According to r²SCAN+rVV10, Ge₂SeS (P2₁/m, #11) has a net magnetization of 0.00 μB/atom.